Calculated properties

B substituting for Si at the coincidence interface of tetragonal MoSi2(110) with N-terminated WC-type TaN(0001) (one solute atom per 0.71 nm², matched at 4:9 surface cells, rotated by 0.1°, TaN strained by 2.8% and 2.5%) was studied in DFT-PBEsol (remark: not checked against measurements; an idealized interface, with no sites tried inside the TaN), where its segregation energy from a substitutional site in bulk MoSi2 (negative if bound) (most stable site) equals -0.87 eV.